Relaxed structures from a DFT study of Fe on Ge's site at the 90° Shockley partial in Ge (Fd-3m)

They can include metastable forms and reference structures, such as a clean host or a free molecule. Learned potentials proposed many of the starting structures, and made any amorphous part.

The defect in the dipole's cell (FeGe575, net moment 2.6 μB), relaxed in r2SCAN:
576
Lattice="19.6782 -19.7375 0.0104 21.9969 19.7375 -0.0297 0 0 16.0607" pbc="T T T"
Ge 20.5 -16.855 0.016
Ge 22.784 -16.021 0.014
Ge 15.738 -13.554 0.009
Ge 22.692 -13.561 0.009
Ge 18.055 -12.732 0.011
Ge 24.972 -12.698 0.006
Ge 11.012 -10.289 0.011
Ge 18.022 -10.263 0.008
Ge 24.943 -10.255 0.002
Ge 20.344 -9.448 0.006
Ge 20.376 -6.983 0.007
Ge 15.733 -6.154 0.001
Ge 22.7 -6.162 0.003
Ge 29.569 -6.215 0.01
Ge 8.613 -6.145 0.008
Ge 29.59 -3.779 0.022
Ge 36.282 -3.766 -0.002
Ge 15.836 -3.684 0.002
Ge 22.809 -3.698 0.004
Ge 3.824 -2.88 0.022
Ge 18.208 -2.875 0.002
Ge 25.14 -2.876 -0.003
Ge 18.53 -0.422 0.01
Ge 1.119 0.414 0.036
Ge 20.867 0.417 -0.008
Ge 7.674 2.917 -0.004
Ge 21.167 2.871 0.002
Ge 35.526 2.853 0.004
Ge 14.363 3.02 0.017
Ge 23.518 3.695 0.003
Ge 37.831 3.715 -0.014
Ge 16.666 3.767 0.004
Ge 30.671 6.073 0.008
Ge 16.725 6.206 0.007
Ge 23.622 6.159 -0.001
Ge 33.009 6.947 -0.014
Ge 19.031 7.009 0
Ge 25.967 6.961 0.004
Ge 25.99 9.434 -0.002
Ge 12.157 9.459 -0.012
Ge 19.048 9.46 0.004
Ge 14.453 10.267 0.024
Ge 21.353 10.282 -0.005
Ge 28.322 10.253 0.009
Ge 21.311 12.742 -0.006
Ge 28.291 12.734 -0.005
Ge 16.702 13.529 -0.006
Ge 23.618 13.562 -0.01
Ge 23.515 16.025 -0.01
Ge 18.866 16.841 -0.008
Ge 31.875 -2.953 0.128
Ge 3.486 -0.415 0.084
Ge 7.949 0.448 0.073
Ge 30.683 3.568 0.073
Ge 14.417 12.703 0.06
Ge 13.928 0.643 0.275
Ge 32.233 -0.541 0.555
Ge 11.607 0.649 1.305
Ge 34.602 -0.574 1.764
Ge 11.046 3.001 1.842
Ge 12.198 -6.082 1.942
Ge 12.234 -3.577 1.875
Ge 24.362 0.396 1.936
Ge 8.717 7.066 1.939
Ge 17.038 -16.847 2.02
Ge 19.335 -16.016 2.024
Ge 19.231 -13.556 2.017
Ge 26.124 -13.528 1.999
Ge 14.526 -12.762 2.016
Ge 21.534 -12.734 2.014
Ge 14.515 -10.275 2.008
Ge 21.499 -10.275 2.011
Ge 28.375 -10.249 1.983
Ge 30.688 -9.493 2.004
Ge 9.842 -9.438 2.023
Ge 16.849 -9.448 2.018
Ge 23.802 -9.445 2.012
Ge 30.673 -7.074 2.012
Ge 16.881 -6.971 2.021
Ge 23.831 -6.993 2.011
Ge 9.845 -6.928 2.011
Ge 19.223 -6.162 2.016
Ge 26.139 -6.18 2.003
Ge 5.03 -3.691 2.034
Ge 19.333 -3.695 2.021
Ge 26.227 -3.732 2.004
Ge 35.154 -2.959 2.01
Ge 21.681 -2.872 2.008
Ge 28.533 -2.943 2.04
Ge 7.353 -2.829 2.043
Ge 14.679 -2.814 1.987
Ge 29.091 -0.548 1.982
Ge 21.985 -0.417 1.99
Ge 17.497 0.425 2.039
Ge 39.344 0.422 1.991
Ge 31.885 2.628 2.04
Ge 4.263 2.886 2.015
Ge 17.727 2.883 2.015
Ge 24.686 2.851 1.993
Ge 27.091 3.617 1.99
Ge 34.208 3.609 1.989
Ge 20.05 3.705 2.01
Ge 6.51 3.766 1.981
Ge 13.276 3.898 1.997
Ge 27.149 6.105 1.995
Ge 34.195 6.102 1.988
Ge 20.154 6.165 2.007
Ge 13.302 6.304 2.011
Ge 29.511 6.904 2.032
Ge 15.611 7.04 2.014
Ge 22.475 6.991 2.004
Ge 29.516 9.413 2.011
Ge 15.608 9.47 2.025
Ge 22.504 9.455 2.004
Ge 17.901 10.288 2.009
Ge 24.827 10.273 2.001
Ge 17.854 12.736 2.008
Ge 24.795 12.743 2.001
Ge 20.145 13.56 2.001
Ge 27.116 13.576 2.002
Ge 20.034 16.014 1.994
Ge 22.318 16.848 1.993
Ge 21.997 19.312 2.003
Ge 32.946 -6.24 2.094
Ge 15.182 -0.383 2.085
Ge 4.665 0.432 2.089
Ge 32.894 -3.806 2.164
Ge 7.08 -0.357 2.197
Fe 31.297 0.332 2.552
Ge 11.743 -0.357 3.608
Ge 35.712 0.37 3.832
Ge 11.129 -2.765 3.909
Ge 38.139 -0.428 3.937
Ge 27.774 0.318 3.896
Ge 9.89 3.853 3.863
Ge 9.874 6.277 3.923
Ge 20.508 -16.85 4.031
Ge 22.79 -16.013 4.032
Ge 15.729 -13.575 4.019
Ge 22.688 -13.56 4.023
Ge 18.048 -12.747 4.024
Ge 24.977 -12.73 4.017
Ge 11.009 -10.304 4.026
Ge 18.022 -10.278 4.02
Ge 24.938 -10.285 4.016
Ge 20.343 -9.458 4.019
Ge 27.231 -9.466 4
Ge 13.336 -9.425 4.007
Ge 20.377 -6.994 4.018
Ge 27.234 -7.038 4.012
Ge 13.352 -6.921 3.985
Ge 29.545 -6.302 4.022
Ge 22.697 -6.166 4.015
Ge 8.683 -6.058 4.029
Ge 15.713 -6.127 4.026
Ge 29.563 -3.899 4.033
Ge 22.807 -3.706 4.012
Ge 36.295 -3.744 4.03
Ge 15.79 -3.645 4.034
Ge 8.668 -3.535 4.023
Ge 3.795 -2.889 4.03
Ge 18.185 -2.861 4.028
Ge 25.128 -2.883 4.005
Ge 3.466 -0.424 4.037
Ge 25.418 -0.43 3.96
Ge 1.137 0.422 4.012
Ge 20.883 0.415 4.03
Ge 28.223 2.763 4.019
Ge 35.486 2.849 3.972
Ge 14.299 2.909 3.981
Ge 21.18 2.872 4.012
Ge 7.623 3.016 4.014
Ge 16.612 3.714 4.017
Ge 23.533 3.691 3.997
Ge 37.81 3.691 3.992
Ge 16.703 6.169 4.019
Ge 23.635 6.161 4.004
Ge 33.004 6.925 4.003
Ge 19.013 6.986 4.012
Ge 25.983 6.966 3.996
Ge 12.163 7.071 4.015
Ge 19.037 9.441 4.01
Ge 26.009 9.45 4.001
Ge 12.151 9.49 4.022
Ge 14.46 10.261 4.036
Ge 21.342 10.271 4.011
Ge 28.347 10.286 4.007
Ge 21.301 12.731 4.008
Ge 28.339 12.786 4.003
Ge 16.702 13.545 4.019
Ge 23.607 13.551 4.004
Ge 23.494 16.012 3.999
Ge 18.874 16.857 3.995
Ge 18.509 -0.406 4.086
Ge 14.038 0.447 4.064
Ge 30.683 3.484 4.061
Ge 30.67 6.022 4.054
Ge 14.431 12.688 4.063
Ge 31.765 -2.932 4.2
Ge 8.048 0.627 4.3
Ge 31.153 -0.57 4.79
Ge 10.359 0.638 5.342
Ge 28.889 -0.663 5.822
Ge 39.33 0.411 5.943
Ge 10.926 2.98 5.871
Ge 17.015 -16.86 6.033
Ge 19.319 -16.03 6.038
Ge 19.221 -13.567 6.034
Ge 26.123 -13.512 6.039
Ge 14.55 -12.741 6.026
Ge 21.526 -12.745 6.033
Ge 14.526 -10.261 6.012
Ge 21.489 -10.286 6.03
Ge 28.384 -10.26 6.002
Ge 23.791 -9.463 6.022
Ge 30.686 -9.464 6.039
Ge 9.839 -9.446 6.033
Ge 16.858 -9.445 6.025
Ge 16.89 -6.975 6.022
Ge 23.81 -7.015 6.025
Ge 30.679 -7.044 6.048
Ge 9.843 -6.94 6.033
Ge 19.231 -6.165 6.023
Ge 26.112 -6.212 6.019
Ge 12.191 -6.09 6.008
Ge 26.168 -3.778 6.023
Ge 5.012 -3.713 6.027
Ge 19.344 -3.701 6.023
Ge 12.22 -3.587 5.985
Ge 28.466 -3.04 6.018
Ge 21.692 -2.873 6.019
Ge 35.155 -2.909 6.033
Ge 7.315 -2.824 6.019
Ge 22.009 -0.42 6.023
Ge 34.863 -0.441 5.966
Ge 24.353 0.412 5.988
Ge 4.269 2.898 6.028
Ge 17.714 2.877 6.027
Ge 24.662 2.866 6.011
Ge 13.237 3.742 5.998
Ge 20.047 3.697 6.016
Ge 27.044 3.659 5.993
Ge 34.307 3.663 6.021
Ge 6.522 3.789 6.043
Ge 27.129 6.134 6.01
Ge 34.229 6.139 6.009
Ge 13.271 6.188 6.007
Ge 20.151 6.162 6.018
Ge 29.486 6.934 6.025
Ge 8.733 7.045 5.958
Ge 15.576 6.996 6.025
Ge 22.478 6.98 6.012
Ge 15.591 9.439 6.039
Ge 22.503 9.445 6.014
Ge 29.505 9.432 6.017
Ge 17.893 10.256 6.017
Ge 24.827 10.259 6.01
Ge 17.858 12.703 6.01
Ge 24.789 12.729 6.008
Ge 20.142 13.559 6.012
Ge 27.108 13.557 6.008
Ge 20.04 16.02 6.005
Ge 22.327 16.851 6.006
Ge 22.022 19.32 5.982
Ge 32.973 -6.253 6.085
Ge 32.935 -3.828 6.13
Ge 14.633 -2.813 6.067
Ge 6.8 -0.385 6.129
Ge 4.496 0.429 6.068
Ge 17.327 0.431 6.095
Ge 31.992 2.777 6.127
Ge 14.9 -0.345 6.203
Ge 32.586 0.363 6.491
Ge 10.227 -0.39 7.622
Ge 10.85 -2.803 7.916
Ge 27.909 0.337 7.876
Ge 36.025 0.378 7.936
Ge 9.893 3.839 7.912
Ge 20.503 -16.855 8.045
Ge 22.786 -16.02 8.045
Ge 15.732 -13.564 8.04
Ge 22.694 -13.56 8.04
Ge 18.051 -12.737 8.043
Ge 24.974 -12.696 8.038
Ge 11.007 -10.299 8.043
Ge 18.019 -10.268 8.039
Ge 24.946 -10.252 8.034
Ge 13.343 -9.454 8.022
Ge 20.34 -9.451 8.037
Ge 27.248 -9.435 8.009
Ge 13.376 -6.965 7.999
Ge 20.371 -6.986 8.038
Ge 27.267 -6.995 8.025
Ge 15.73 -6.157 8.031
Ge 22.694 -6.164 8.034
Ge 8.611 -6.145 8.037
Ge 36.311 -3.789 8.011
Ge 8.525 -3.668 8.028
Ge 15.835 -3.687 8.032
Ge 22.8 -3.7 8.036
Ge 3.823 -2.881 8.049
Ge 18.207 -2.876 8.03
Ge 25.129 -2.88 8.027
Ge 18.534 -0.423 8.036
Ge 25.501 -0.432 7.967
Ge 38.329 -0.432 7.992
Ge 20.873 0.416 8.012
Ge 28.211 2.804 7.986
Ge 35.521 2.82 8.029
Ge 7.674 2.916 8.026
Ge 21.167 2.871 8.028
Ge 14.365 3.019 8.046
Ge 23.518 3.694 8.02
Ge 37.823 3.706 8.025
Ge 16.668 3.768 8.032
Ge 30.651 6.081 8.035
Ge 16.726 6.207 8.034
Ge 23.622 6.158 8.024
Ge 9.867 6.261 7.966
Ge 32.998 6.932 8.014
Ge 12.167 7.034 8.01
Ge 19.033 7.009 8.027
Ge 25.967 6.96 8.021
Ge 25.989 9.434 8.023
Ge 12.16 9.455 8.017
Ge 19.048 9.461 8.029
Ge 28.322 10.25 8.028
Ge 21.354 10.281 8.022
Ge 21.311 12.741 8.02
Ge 28.29 12.732 8.021
Ge 16.716 13.512 8.016
Ge 23.618 13.56 8.018
Ge 23.514 16.023 8.016
Ge 18.886 16.837 8.016
Ge 29.576 -6.196 8.05
Ge 29.607 -3.752 8.058
Ge 3.487 -0.416 8.111
Ge 1.121 0.413 8.061
Ge 7.947 0.447 8.104
Ge 30.626 3.579 8.052
Ge 14.459 10.258 8.05
Ge 14.428 12.692 8.081
Ge 31.916 -2.978 8.182
Ge 13.931 0.642 8.305
Ge 32.492 -0.644 8.752
Ge 11.608 0.648 9.334
Ge 34.795 -0.63 9.783
Ge 12.234 -3.576 9.905
Ge 11.047 3 9.872
Ge 19.233 -13.556 10.047
Ge 26.124 -13.529 10.029
Ge 14.502 -12.795 10.046
Ge 21.536 -12.733 10.044
Ge 14.5 -10.297 10.038
Ge 21.501 -10.273 10.041
Ge 28.376 -10.252 10.013
Ge 16.838 -9.463 10.048
Ge 30.691 -9.499 10.033
Ge 23.804 -9.441 10.042
Ge 30.681 -7.082 10.04
Ge 23.831 -6.987 10.04
Ge 9.843 -6.926 10.04
Ge 19.216 -6.169 10.046
Ge 26.141 -6.172 10.033
Ge 12.197 -6.081 9.972
Ge 26.23 -3.717 10.036
Ge 35.217 -3.022 10.045
Ge 21.672 -2.874 10.04
Ge 14.679 -2.814 10.017
Ge 28.79 -0.456 9.996
Ge 21.966 -0.417 10.025
Ge 24.333 0.405 9.975
Ge 39.365 0.421 10.021
Ge 4.264 2.885 10.045
Ge 17.73 2.885 10.045
Ge 24.666 2.859 10.025
Ge 34.17 3.528 10.025
Ge 27.061 3.64 10.019
Ge 20.054 3.705 10.04
Ge 6.51 3.765 10.011
Ge 13.278 3.896 10.027
Ge 27.135 6.122 10.027
Ge 34.158 6.052 10.019
Ge 20.154 6.166 10.037
Ge 13.304 6.301 10.041
Ge 15.613 7.037 10.043
Ge 22.478 6.988 10.033
Ge 8.718 7.064 9.969
Ge 29.509 9.425 10.039
Ge 22.503 9.454 10.034
Ge 17.906 10.283 10.039
Ge 24.828 10.27 10.031
Ge 17.862 12.729 10.038
Ge 24.794 12.741 10.031
Ge 20.151 13.556 10.032
Ge 27.115 13.574 10.03
Ge 20.043 16.009 10.024
Ge 22.325 16.845 10.024
Ge 22.011 19.31 10.034
Ge 17.045 -16.851 10.05
Ge 19.34 -16.016 10.054
Ge 9.839 -9.436 10.052
Ge 16.873 -6.982 10.051
Ge 32.968 -6.283 10.129
Ge 5.027 -3.692 10.064
Ge 19.325 -3.699 10.052
Ge 28.542 -2.919 10.072
Ge 7.35 -2.829 10.073
Ge 15.186 -0.382 10.115
Ge 4.659 0.431 10.121
Ge 17.503 0.426 10.069
Ge 31.706 2.763 10.131
Ge 29.495 6.922 10.058
Ge 15.612 9.466 10.055
Ge 32.95 -3.862 10.183
Ge 7.076 -0.358 10.228
Ge 31.078 0.357 10.436
Ge 11.745 -0.356 11.638
Ge 11.129 -2.764 11.939
Ge 35.77 0.36 11.871
Ge 9.891 3.851 11.893
Ge 15.727 -13.579 12.048
Ge 24.977 -12.732 12.047
Ge 18.02 -10.281 12.05
Ge 24.937 -10.286 12.045
Ge 20.341 -9.459 12.048
Ge 27.23 -9.47 12.027
Ge 13.334 -9.426 12.037
Ge 20.374 -6.995 12.048
Ge 27.23 -7.042 12.039
Ge 13.35 -6.921 12.014
Ge 29.54 -6.313 12.041
Ge 22.693 -6.166 12.046
Ge 22.799 -3.707 12.043
Ge 25.12 -2.885 12.038
Ge 25.354 -0.427 12.019
Ge 38.174 -0.433 11.973
Ge 27.67 0.373 11.985
Ge 35.489 2.831 12.007
Ge 14.301 2.909 12.012
Ge 21.178 2.873 12.048
Ge 7.623 3.014 12.045
Ge 16.614 3.714 12.048
Ge 23.531 3.693 12.04
Ge 37.811 3.689 12.016
Ge 23.632 6.163 12.04
Ge 9.875 6.274 11.952
Ge 33 6.927 12.037
Ge 19.015 6.986 12.044
Ge 25.98 6.968 12.038
Ge 12.164 7.067 12.044
Ge 19.037 9.441 12.045
Ge 26.007 9.452 12.037
Ge 21.343 10.269 12.043
Ge 28.344 10.291 12.041
Ge 21.302 12.73 12.042
Ge 28.337 12.789 12.034
Ge 23.607 13.55 12.037
Ge 23.494 16.01 12.034
Ge 18.892 16.849 12.032
Ge 20.511 -16.851 12.062
Ge 22.791 -16.013 12.062
Ge 22.689 -13.561 12.053
Ge 18.047 -12.749 12.051
Ge 11.007 -10.301 12.054
Ge 8.681 -6.055 12.059
Ge 15.712 -6.128 12.056
Ge 29.561 -3.908 12.055
Ge 36.324 -3.769 12.079
Ge 15.789 -3.646 12.065
Ge 8.667 -3.534 12.052
Ge 3.794 -2.891 12.064
Ge 18.183 -2.861 12.06
Ge 3.463 -0.425 12.073
Ge 18.508 -0.406 12.121
Ge 1.132 0.42 12.053
Ge 14.04 0.447 12.094
Ge 20.883 0.416 12.072
Ge 28.171 2.807 12.068
Ge 30.645 6.085 12.101
Ge 16.704 6.17 12.051
Ge 12.155 9.484 12.05
Ge 14.466 10.246 12.072
Ge 14.445 12.669 12.105
Ge 16.716 13.525 12.059
Ge 31.789 -3.009 12.196
Ge 30.611 3.584 12.164
Ge 8.047 0.625 12.331
Ge 31.211 -0.659 12.71
Ge 10.36 0.637 13.372
Ge 28.921 -0.652 13.799
Ge 10.925 2.979 13.902
Ge 14.528 -10.257 14.042
Ge 28.383 -10.262 14.03
Ge 26.117 -6.207 14.046
Ge 12.191 -6.088 14.038
Ge 26.177 -3.77 14.049
Ge 12.22 -3.585 14.014
Ge 28.479 -3.033 14.037
Ge 34.888 -0.442 13.987
Ge 39.315 0.409 13.999
Ge 13.237 3.742 14.029
Ge 34.316 3.675 14.048
Ge 34.233 6.15 14.04
Ge 13.27 6.188 14.039
Ge 8.733 7.043 13.987
Ge 22.477 6.981 14.048
Ge 22.503 9.446 14.048
Ge 24.827 10.26 14.046
Ge 24.789 12.73 14.042
Ge 20.142 13.559 14.049
Ge 27.108 13.558 14.042
Ge 20.04 16.02 14.049
Ge 22.327 16.85 14.045
Ge 22.011 19.318 14.027
Ge 17.016 -16.859 14.061
Ge 19.32 -16.029 14.065
Ge 19.222 -13.567 14.063
Ge 26.122 -13.513 14.069
Ge 14.555 -12.735 14.055
Ge 21.527 -12.744 14.061
Ge 21.49 -10.285 14.059
Ge 23.793 -9.46 14.051
Ge 30.686 -9.469 14.064
Ge 9.839 -9.441 14.063
Ge 16.86 -9.443 14.054
Ge 30.677 -7.05 14.07
Ge 16.891 -6.973 14.052
Ge 23.813 -7.011 14.054
Ge 9.843 -6.936 14.062
Ge 32.971 -6.259 14.115
Ge 19.232 -6.164 14.054
Ge 5.012 -3.712 14.06
Ge 19.344 -3.701 14.054
Ge 21.691 -2.872 14.054
Ge 35.149 -2.913 14.057
Ge 7.315 -2.824 14.05
Ge 14.633 -2.812 14.097
Ge 22.007 -0.419 14.072
Ge 4.496 0.429 14.101
Ge 17.325 0.432 14.128
Ge 24.351 0.413 14.065
Ge 31.989 2.819 14.145
Ge 4.269 2.898 14.059
Ge 17.713 2.877 14.06
Ge 24.661 2.868 14.059
Ge 20.046 3.698 14.051
Ge 27.043 3.66 14.075
Ge 6.521 3.789 14.073
Ge 27.128 6.137 14.058
Ge 20.15 6.162 14.052
Ge 15.577 6.993 14.06
Ge 29.478 6.956 14.085
Ge 15.592 9.436 14.079
Ge 29.502 9.446 14.057
Ge 17.894 10.255 14.056
Ge 17.858 12.702 14.058
Ge 32.929 -3.835 14.167
Ge 6.8 -0.386 14.161
Ge 14.898 -0.344 14.234
Ge 32.605 0.403 14.367
Ge 10.228 -0.39 15.652
Ge 10.851 -2.803 15.947
Ge 9.892 3.84 15.943
Ge 27.245 -9.441 16.037
Ge 13.379 -6.96 16.029
Ge 25.578 -0.437 16.008
Ge 38.273 -0.43 16.041
Ge 28.045 0.289 15.966
Ge 35.949 0.393 16.011
Ge 28.27 2.773 16.034
Ge 9.866 6.262 15.997
Ge 12.166 7.037 16.04
Ge 13.348 -9.446 16.052
Ge 27.26 -7.003 16.053
Ge 8.527 -3.668 16.058
